Calculated properties

crystal  space group  case  functional  remark  result
orthorhombic Ni₂MgAs₂  Fmmm  -  PBEsol+DMFT  -  largest long-lived d-shell local moment in the paramagnetic state 0.047 μ_B; maximum short-time (τ = 0) d-shell moment 0.955 μ_B; quasiparticle mass renormalization 1.214
L12 MnPt3  Pm-3m  -  PBEsol+DMFT  -  largest long-lived d-shell local moment in the paramagnetic state 3.959 μ_B; maximum short-time (τ = 0) d-shell moment 4.066 μ_B
hexagonal PtTiSi  P6₃mc  -  PBEsol+DMFT  -  largest long-lived d-shell local moment in the paramagnetic state 0.106 μ_B; maximum short-time (τ = 0) d-shell moment 1.605 μ_B; quasiparticle mass renormalization 1.178
SrRhAl4Si2  P4/mmm  -  PBEsol+DMFT  -  largest long-lived d-shell local moment in the paramagnetic state 0.000 μ_B; maximum short-time (τ = 0) d-shell moment 1.071 μ_B; quasiparticle mass renormalization 1.005
tetragonal Au₂VNb  P4/mmm  +1.5% biaxial strain parallel to (110)  PBEsol+DMFT  -  largest long-lived d-shell local moment in the paramagnetic state 0.874 μ_B; maximum short-time (τ = 0) d-shell moment 2.121 μ_B; quasiparticle mass renormalization 1.544
orthorhombic Sn₂CuAu₂Co  Immm  ε = +1.5% along [100], all other strain components zero  PBEsol+DMFT  not the ground state  largest long-lived d-shell local moment in the paramagnetic state 0.662 μ_B; maximum short-time (τ = 0) d-shell moment 1.506 μ_B; quasiparticle mass renormalization 1.741
TiSi3C4  P3m1  +0.8% uniaxial strain along [1-100]  PBEsol+DMFT  -  largest long-lived d-shell local moment in the paramagnetic state 0.013 μ_B; maximum short-time (τ = 0) d-shell moment 1.468 μ_B
triclinic InMnAgS₃  P1  +2% biaxial strain parallel to (001)  PBEsol+DMFT  -  largest long-lived d-shell local moment in the paramagnetic state 4.726 μ_B; maximum short-time (τ = 0) d-shell moment 4.755 μ_B
tetragonal Ni₂SrSi₂  I4/mmm  -3.6% biaxial strain parallel to (001)  PBEsol+DMFT  -  largest long-lived d-shell local moment in the paramagnetic state 0.055 μ_B; maximum short-time (τ = 0) d-shell moment 0.972 μ_B; quasiparticle mass renormalization 1.144
CrAsS4  C2/m  -  PBEsol+DMFT  -  largest long-lived d-shell local moment in the paramagnetic state 2.847 μ_B; maximum short-time (τ = 0) d-shell moment 3.137 μ_B
orthorhombic ZnCoZr  Cmcm  under uniaxial strain of +0.8% in the [001] direction  PBEsol+DMFT  -  largest long-lived d-shell local moment in the paramagnetic state 0.110 μ_B; maximum short-time (τ = 0) d-shell moment 1.410 μ_B; quasiparticle mass renormalization 1.172
tetragonal PtMn₂W  P4/mmm  under uniaxial strain of +0.8% in the [110] direction  PBEsol+DMFT  -  largest long-lived d-shell local moment in the paramagnetic state 1.056 μ_B; maximum short-time (τ = 0) d-shell moment 2.230 μ_B; quasiparticle mass renormalization 2.321
T′-CuLa₂O₄  I4/mmm  +2% biaxial strain parallel to (001)  PBEsol+DMFT  doubtful: the run may have ended in a false, metastable or unconverged electronic or spin state  largest long-lived d-shell local moment in the paramagnetic state 0.033 μ_B; maximum short-time (τ = 0) d-shell moment 0.580 μ_B; quasiparticle mass renormalization 1.028
trigonal MoZr₂HfN₄  P3m1  -  PBEsol+DMFT  -  largest long-lived d-shell local moment in the paramagnetic state 0.190 μ_B; maximum short-time (τ = 0) d-shell moment 1.691 μ_B; quasiparticle mass renormalization 1.077
orthorhombic Ga₂Ni₂RuCuMo₂  C222  -  PBEsol+DMFT  -  largest long-lived d-shell local moment in the paramagnetic state 0.242 μ_B; maximum short-time (τ = 0) d-shell moment 1.782 μ_B; quasiparticle mass renormalization 1.255
rhombohedral MnCaF₆  R3̄  under biaxial strain of +1.5% in the (0001) plane, other dimensions fixed  PBEsol+DMFT  -  largest long-lived d-shell local moment in the paramagnetic state 2.940 μ_B; maximum short-time (τ = 0) d-shell moment 3.089 μ_B